1. MgGa4O7 [C2/c], (40-1) surface, ending in MgGa4O7 over MgGa4O7: r²SCAN perpendicular relaxation of the outermost magnesium atoms away from the slab's central plane -0.28 Å
2. ordered Cd₀.₂Zn₀.₈S [P3m1], (11-20) slab, CdZn₄S₅-terminated, with CdZn₄S₅ beneath: r²SCAN perpendicular relaxation of the outermost cadmium atoms away from the slab's central plane -0.07 Å
3. LiGaGe [P6₃mc], (10-10) slab, terminated by a half layer of Li, with GaGe beneath: r²SCAN perpendicular relaxation of the outermost lithium atoms away from the slab's central plane -0.28 Å
4. BaMg2PtAg [I4mm], (110) surface, ending in half a plane of Mg over BaPtAg: r²SCAN perpendicular relaxation of the outermost magnesium atoms away from the slab's central plane -0.11 Å
5. Ti₂Ta₂C₃ [C2/m], (100) slab, terminated by a half layer of C, with Ta beneath: r²SCAN perpendicular relaxation of the outermost carbon atoms away from the slab's central plane -0.16 Å
6. Sr₂GdO₄ [Pbam], (101) slab, O-terminated, with O beneath: r²SCAN perpendicular relaxation of the outermost oxygen atoms away from the slab's central plane -0.44 Å
7. C₄H₆CdClN₃O₃S [P-1], (10-2) slab, terminated by H (out of O₂H), with 2 O (out of O₂H) and C beneath: r2SCAN+rVV10 perpendicular relaxation of the outermost hydrogen atoms away from the slab's central plane 0.02 Å
8. CoSeO₄·5H₂O [P-1], (01-1) slab, terminated by H (out of OH₃), with H (out of OH), O, a half layer of O, H, H, a half layer of O, O (out of OH), SeH, OH₂ (out of OH₃) and H beneath: r2SCAN+U+rVV10 perpendicular relaxation of the outermost hydrogen atoms away from the slab's central plane 0.03 Å
9. Mn(H₂PO₄)₂·2H₂O [P2₁/c], (11-1) slab, H-terminated, with a half layer of O, O, H, P, H, H₂O, O, a half layer of O, H, H, O, O and O beneath: r2SCAN+U+rVV10 perpendicular relaxation of the outermost hydrogen atoms away from the slab's central plane 0.26 Å
10. NiFeO(PO₄) [Pnma], (010) slab, terminated by a half layer of Ni, with O beneath: r2SCAN+U perpendicular relaxation of the outermost nickel atoms away from the slab's central plane -0.44 Å
11. SrHfV2O8 [C2/m], (001) surface, ending in half a plane of Sr over O: r²SCAN perpendicular relaxation of the outermost strontium atoms away from the slab's central plane -0.34 Å
12. C [R-3m], (0001) slab, C-terminated, with C beneath: r2SCAN+rVV10 perpendicular relaxation of the outermost carbon atoms away from the slab's central plane 0.01 Å
13. Sc4ZrO [C2/c], (301) surface, ending in Sc4ZrO over Sc4ZrO: r²SCAN perpendicular relaxation of the outermost scandium atoms away from the slab's central plane -0.01 Å, perpendicular relaxation of the outermost zirconium atoms away from the slab's central plane -0.23 Å, perpendicular relaxation of the outermost oxygen atoms away from the slab's central plane -0.21 Å
14. YMnGe [Pnma], (101) slab, YGe-terminated, with Y beneath: r²SCAN perpendicular relaxation of the outermost yttrium atoms away from the slab's central plane -0.10 Å, perpendicular relaxation of the outermost germanium atoms away from the slab's central plane -0.15 Å
15. Ba₂YbCu₃O₇ [Pmmm], (011) slab, terminated by a half layer of O, with O and Cu beneath: r²SCAN perpendicular relaxation of the outermost oxygen atoms away from the slab's central plane -0.12 Å
16. Mn₂VGe [Fm-3m], (110) slab, Mn₂VGe-terminated, with Mn₂VGe beneath: r²SCAN perpendicular relaxation of the outermost manganese atoms away from the slab's central plane 0.15 Å, perpendicular relaxation of the outermost vanadium atoms away from the slab's central plane -0.18 Å, perpendicular relaxation of the outermost germanium atoms away from the slab's central plane -0.07 Å
17. magnetoplumbite-type SrAl₁₂O₁₉, (10-12) slab, terminated by a half layer of Al, with AlO beneath: r²SCAN perpendicular relaxation of the outermost aluminum atoms away from the slab's central plane -0.56 Å
18. gupeiite (Fe₃Si), (110) slab, Fe₃Si-terminated, with Fe₃Si beneath: r²SCAN perpendicular relaxation of the outermost silicon atoms away from the slab's central plane -0.01 Å
19. YNiPb [Pnma], (100) slab, Y-terminated, with NiPb beneath: r²SCAN perpendicular relaxation of the outermost yttrium atoms away from the slab's central plane -0.30 Å
20. LiSr₄Si₄N₈F [P4nc], (100) slab, SrSi-terminated, with N beneath: r²SCAN perpendicular relaxation of the outermost silicon atoms away from the slab's central plane -0.15 Å, perpendicular relaxation of the outermost strontium atoms away from the slab's central plane 0.31 Å
21. Ba3LaIrO6 [R-3c], (11-20) surface, ending in 2 Ba over 2 O: r²SCAN perpendicular relaxation of the outermost barium atoms away from the slab's central plane -0.19 Å
22. InPSe₂S₂ [C2], (100) slab, S-terminated, with Se beneath: r2SCAN+rVV10 perpendicular relaxation of the outermost sulfur atoms away from the slab's central plane -0.09 Å
23. ZrNiAl [P-62m], (10-10) slab, Zr-terminated, with Ni beneath: r²SCAN perpendicular relaxation of the outermost zirconium atoms away from the slab's central plane -0.14 Å
24. cubic Ca₃AsN, (210) slab, terminated by a half layer of CaAs, with Ca₂N beneath: r²SCAN perpendicular relaxation of the outermost calcium atoms away from the slab's central plane -0.42 Å, perpendicular relaxation of the outermost arsenic atoms away from the slab's central plane -0.42 Å
25. ordered Hg₀.₇₅Cd₀.₂₅S [I-42m], (001) slab, terminated by a half layer of Hg, with 2 S beneath: r2SCAN+rVV10 perpendicular relaxation of the outermost mercury atoms away from the slab's central plane -1.20 Å
26. ScGeSe [P4/nmm], (101) slab, Se-terminated, with Ge beneath: r²SCAN perpendicular relaxation of the outermost selenium atoms away from the slab's central plane 0.27 Å
27. Rb2Cu(H2P2O7)2·2H2O [P-1], (001) surface, ending in O over H: r²SCAN perpendicular relaxation of the outermost oxygen atoms away from the slab's central plane -0.02 Å
28. Sr₂MgBiSb [Cmc2₁], (010) slab, Sr-terminated, with Sb beneath: r2SCAN+rVV10 perpendicular relaxation of the outermost strontium atoms away from the slab's central plane -0.32 Å
29. Li₃LaAs₂ [P-3m1], (01-12) slab, As-terminated, with Li beneath: r²SCAN perpendicular relaxation of the outermost arsenic atoms away from the slab's central plane -0.15 Å
30. TlSe-type In₀.₅Ga₀.₅Te [I4/mcm], (101) slab, Te-terminated, with InGa beneath: r2SCAN+rVV10 perpendicular relaxation of the outermost tellurium atoms away from the slab's central plane 0.32 Å
31. Zn(N₃)₂ [P2₁/c], (001) slab, N-terminated, with N, N (out of 3 N), N, 2 N (out of 3 N), Zn and N beneath: r2SCAN+rVV10 perpendicular relaxation of the outermost nitrogen atoms away from the slab's central plane -0.01 Å
32. Ca2O(SO4) [C2/m], (100) surface, ending in O over 2 O, S, O, Ca and Ca: r²SCAN perpendicular relaxation of the outermost oxygen atoms away from the slab's central plane -0.81 Å